Calculated properties

Ti(C6H6)2/purge/SiH3N(CH3)2/purge sequence for thermal ALD of TiSi2 on Si-terminated C49-TiSi2(021) (cell with a < c < b), doses: 10 Pa for 2 s then 100 Pa for 10 s, with 5 s purges; a mean-field microkinetic model on RPBE//rev-vdW-DF2 (worse than guessing on published processes) (remark: this model missed its lab check; growth from the precursor alone may be false; the model has no sink for the precursor's carbon, so any that stays limits growth; no growth of TiSi2; that may be false, as this functional puts deposition too far uphill); net Si growth per cycle (100 °C): 0.00 atoms/nm²; net Ti growth per cycle (100 °C): 0.00 atoms/nm²; net Si growth per cycle (200 °C): 0.00 atoms/nm²; net Ti growth per cycle (200 °C): 0.00 atoms/nm²; net Si growth per cycle (300 °C): 0.013 atoms/nm²; net Ti growth per cycle (300 °C): 0.00 atoms/nm²
an antiparallel bilayer of GaSe-type AlSe on PtSe2 in AbC BaaB stacking, sites lettered from the bottom, anions in capitals, strained to a common lattice; rev-vdW-DF2 with spin-orbit coupling (remark: not checked against measurements); calculated band gap: 1.07 eV
β-Si3N4(0001) with NH2 and NH coverages of 6.0 and 6.0 nm⁻², band of the Si-N stretch of NH2 bonded to Mo and Si (one mode per cell) at the reacting site after the step Mo(CO)6 → Mo(CO)5* + CO, in-plane cell area of 1.5 nm²; r2SCAN+rVV10 (remark: such values missed their lab check in r2SCAN+rVV10; the product may have lower forms); harmonic wavenumber: 786 cm-1
AlN in P63mc, Be_i at the mixed-type threading dislocation (b = a+c), Burgers vector b = 1/3⟨11-23⟩, ξ ∥ [0001], glide plane (1-100), most stable core structure found, defect spacing of 10.0 Å along the dislocation line; dielectric-dependent r2SCAN hybrid on r2SCAN geometries (remark: the same calculation in r2SCAN missed its lab check in Si; the core shifts or is rebuilt, so it depends on the defects' spacing; may not be converged with the cell's size); binding energy to the dislocation (positive if they attract, Fermi level at mid-gap, charge 0 at the core and +2 in the bulk): 4.52 eV
Re in P63/mmc, Au_Re at the (0001) I2 stacking fault; RPBE on r2SCAN geometries (remark: not checked against measurements); segregation energy (on the site nearest the fault plane, negative if bound): 0.189 eV; segregation energy (on the lowest site near the fault, negative if bound): 0.030 eV
romarchite (SnO), point defect Y_Sn, charge +1, atom: O with 1 Y at 2.21 Å and 3 Sn at 2.21 to 2.26 Å, 2.2 Å from the defect; HSE06 ΔSCF on r2SCAN geometries (remark: such values missed their lab check); core-level O 1s binding-energy shift (relative to the perfect crystal): 0.21 eV
AlN (space group P63mc) doped with 1.3×10²¹ cm⁻³ Se (2.78% of the N sublattice), neutral dopant superlattice, lattice fixed at the undoped r2SCAN value, C_s site, without SOC; LAK on r2SCAN geometries (remark: not checked against measurements); dopant scattering potential for electrons (rms matrix element times cell volume, between states 0.63 Å⁻¹ apart and 0.80 eV from the band edge): 44 eV Å³
Sn at the coincidence-site interface formed by Ru(0001) and 3C-SiC(111) with Si termination, one solute per 0.76 nm² of interface, lattice-matched at 4:3 surface cells with a 30° twist, mismatch strain of 1.4% and 1.4% taken up by SiC; r2SCAN (remark: not checked against measurements; an idealized interface, with no sites tried inside the SiC; includes a transfer of charge that parted faces wouldn't have); free-surface segregation energy from a substitutional site in bulk Ru (negative if bound) (solute on the SiC fracture surface): -2.13 eV
amorphous In-Ga-O with In:Ga = 1:2, Ga atom (bonded to 4 O; 3.15 Å from the defect) at interstitial H (charge -1; as H on metal; nearest metals Ga at 1.8 Å, In at 2.0 Å, In at 2.7 Å, Ga at 3.2 Å and In at 3.4 Å); LAK on r2SCAN geometries (remark: such values missed their lab check; a learned potential made the glass; usually not the lowest form at this charge); quadrupole coupling C_Q of ⁷¹Ga: 24.9 MHz
elementary step Co(CO)3(NO)* → Co(CO)3* + NO* on CoAl(110) (Al/Co termination) precovered with 2.2 CH3CH(CH2)CH3 per nm², in-plane cell area 0.91 nm²; harmonic transition-state theory on rev-vdW-DF2 (remark: this method missed its lab check on clean surfaces' barriers; the layer rearranges into a higher form than its reference, and a lower one may exist; the barrier may be far too high, as the top wasn't joined to the reactant; no saddle, as the path falls straight to the products; may be too fast, as any rise to the separated fragments isn't counted); log10 of the reaction probability per collision from the gas (300 °C, if the layer doesn't block it): 0.0
monoclinic ZrO2 in P21/c, point defect S_O, charge -1, spin 1/2, on the O site with 3 Zr at a mean 2.09 Å, about C1 symmetry, nucleus: O with 4 Zr at 2.15 to 2.28 Å, 2.15 Å from the atom with the most spin; PBEsol on HSE06 geometries; isotropic ¹⁷O hyperfine coupling a: 2.16 MHz; axial ¹⁷O hyperfine coupling b (A∥ = a + 2b): -4.96 MHz; quadrupole coupling eQVzz/h of ¹⁷O: -0.35 MHz; net spin on the atom (in its Voronoi cell): 0.059 electrons
surface-hydroxylated anatase TiO2(001) (4.7 OH_t/nm²), surface Ti atom (bonded to 6 O; 1.5 Å below the adsorbate-free surface's top heavy atom) beside reacted SiH2I2 (split into H2ISi (on O) and I (on Ti)), θ = 0.78 nm⁻²; PBEsol ΔSCF on r2SCAN+rVV10 geometries (remark: its lab check passed, but had no case like this; the real surface's full reconstruction is left out; its calibration, in a metal, may not carry over; other products may be lower; less sure, as electrons probably drifted into a level that the hole pulls down; less sure for a transition metal in a compound); core-level Ti 2p3/2 binding energy (from the vacuum level of the adsorbate-free surface, calibrated to one measured line): 462.46 eV
ZrHfO4 in Pc, point defect O_i, net magnetization 0 μB (q = +2), 1 μB (q = +1), metastable geometry for q = +2; HISS (remark: a lower electronic state was found; one charge is never the lowest (negative U); such values missed their lab check); vertical emission energy if radiative (electron capture at charge +2): 0.75 eV
2H-CdSe (P6₃mc) doped with I at 6.25% of the Se sites (1.1×10²¹ I per cm³), periodically arranged neutral impurities, cell dimensions from r2SCAN+rVV10 for the undoped crystal, no spin-orbit interaction; LAK on r2SCAN geometries (remark: not checked against measurements); band velocity relative to the undoped band's (corrected for the array's band folding, at the Fermi surface): 0.99; spectral weight kept by the unfolded band (at the Fermi surface): 95 %; share of the band on I (at the Fermi surface): 2.5 %; share of the band on the replaced atom before doping (at the Fermi surface): 3.3 %
In-Ga-Zn oxide (amorphous, 2:3:1 metal atomic ratio), mean spectrum of 8 random O atoms, defect-free, melt-quenched sample 5, broadened by 1 eV, energy scale aligned to the experimental peak of ZnO; r2SCAN with a full core hole (remark: not checked against measurements; a learned potential made the glass); peak cross-section of the O K-edge absorption (1st of 2 peaks): 0.96 Mb; peak cross-section of the O K-edge absorption (2nd of 2 peaks): 0.80 Mb
dimerized Si0.5Ge0.5(100)-(2×1) with all dimer atoms singly capped by hydrogen, etch step (*Ge)(*Si)(*SiH)GeH + HF(g) → (*Ge)(*Si)GeHF + *SiH2 (HF breaking the Ge-Si dimer bond), Ge bound before reaction to one H (1.54 Å), two Si (2.40 and 2.46 Å) and another Ge (2.44 Å), of which the 2.46 Å bond breaks, 1.22 nm² in-plane cell; rev-vdW-DF2//r2SCAN+rVV10 (remark: r2SCAN+rVV10 missed its lab check on barriers; one random arrangement of the alloy); activation barrier (from the adsorbed state): 1.41 eV; transition-state energy (relative to the separated reactants): 1.21 eV; reverse barrier: 1.64 eV; overall barrier (largest rise from any state to a later one): 1.41 eV
Si(100)-(2×1):H with H–Si–Si–H dimers, C atom (in C5HCuF6O2; bonded to H and 2 C) of the adsorbed product of the step Si-H* + Cu(hfac)2 → Si-Cu(hfac)* + Hhfac, θ = 0.85 nm⁻²; r2SCAN ΔSCF on r2SCAN+rVV10 geometries (remark: its lab check passed, but had no case like this; the product may have lower forms); core-level C 1s binding energy (from the vacuum level of the adsorbate-free surface, calibrated to one measured line): 289.22 eV
a bilayer of GaSe-type Ga2SSe (Se-Ga-Ga-S from the bottom) on ZrS2 in AbC AccA stacking, sites lettered from the bottom, anions in capitals, strained to a common lattice; r2SCAN+rVV10 (remark: not checked against measurements); valence band maximum relative to the vacuum above (at 0.21 of the way from Γ to K): -6.272 eV; share of the valence band maximum on layer 1 from the bottom: 9 %; share of the valence band maximum on layer 2 from the bottom: 91 %; conduction band minimum relative to the vacuum above (at M): -5.451 eV; share of the conduction band minimum on layer 1 from the bottom: 99 %; share of the conduction band minimum on layer 2 from the bottom: 1 %
first intermediate of Hf-O bond rupture in Hf(OH)F2-OHf(OH)3 (cluster representation of HfO2) by H2O2 with an intact O-O bond, in water, 3 further explicit waters, etchant at 1 mol/L, a path on which the metal first binds the new group; at this point: with the bond whole and a new group other than water on the metal; B3LYP-D4/C-PCM; Hf-O distance (bond to the leaving group): 2.165 Å
NO adsorbed on Rh(111) precovered with 3.0 CH2CHCH2 per nm², 1.01 nm² cell; RPBE//rev-vdW-DF2 (remark: the same calculation in rev-vdW-DF2 missed its lab check on clean surfaces); adsorption energy (negative if bound): -1.84 eV; change in adsorption energy from the clean surface (positive if weaker): 0.17 eV
solid Os(C14H15)(C5Me5) (C14H15 has SMILES Cc1c2c(c(C)[c-]3cccc13)CCC2), molecular solid in P-1, primitive cell of 2 formula units, assumed to pack like the corresponding ruthenium compound; r2SCAN-D4//rev-vdW-DF2 (remark: the same calculation in rev-vdW-DF2 missed its lab check on differences between like compounds; melting and decomposition are ignored; this method overstates metal-organics' vapor pressures, on average over tenfold); log10 of the vapor pressure in Pa (25 °C): -3.0; log10 of the vapor pressure in Pa (125 °C): 2.1; log10 of the vapor pressure in Pa (175 °C): 3.8; log10 of the vapor pressure in Pa (225 °C): 5.2; sublimation temperature at a vapor pressure of 1 Torr: 398 K
Ga(CH3)3 adsorbed on the clean GaP(110) surface, 0.80 intact molecules per nm²; r2SCAN+rVV10 (remark: at best metastable, as a reacted form is lower in r2SCAN+rVV10); net Bader charge on the adsorbate: -0.07 e; vacuum level shift on adsorption: -0.09 eV
Ti at the [001] Σ13 (510) symmetric tilt grain boundary in fcc Al, lowest-energy site, one solute atom per 1.22 nm²; r2SCAN (remark: may depend on the cell's size); shortest Ti-Al distance from the solute: 2.73 Å; Bader charge of the Ti solute: 0.91 e; Voronoi volume of the Ti solute: 15.6 Å³
amorphous Ga-Zn-O with Ga:Zn = 1:2, O atom (bonded to 3 Ga; 2.61 Å from the defect) at an O vacancy holding one H (charge -1; as H on metal; the missing O was bonded to 1 Ga and 2 Zn; nearest metals Zn at 1.5 Å, Ga at 1.6 Å, Zn at 1.9 Å, Ga at 3.2 Å and Zn at 3.2 Å); HSE06 on r2SCAN geometries (remark: such values missed their lab check; a learned potential made the glass; metals trap two of the electrons, and in HSE06 such forms are almost never as stable as charge +1); quadrupole coupling C_Q of ¹⁷O: 5.22 MHz